Calculated properties

| Compound | System | Functional | Remark | Bader charge on Ru in the ground state [e] | Final-state partial charge on Ru from Bader analysis, including the charge of the core hole [e] | Spread of initial-state Ru 3d5/2 binding-energy shifts over like sites (maximum minus minimum) [eV] |
|---|---|---|---|---|---|---|
| Ru(0001)-p(2×2)-O (θ = 1/4, hcp sites) | surface Ru atom (bonded to 9 Ru, and to Cl of the adsorbate; 1.2 Å below the adsorbate-free surface's top heavy atom; one of 3 alike) beside reacted Si(nPr)Cl3 (split into C3H7ClSi (on O and Ru) and 2 × Cl (on Ru)), coverage 0.99 × 10¹⁴ cm⁻² | r²SCAN on r²SCAN+rVV10 geometries | other products may be lower | 0.12 | -0.17 | 0.15 |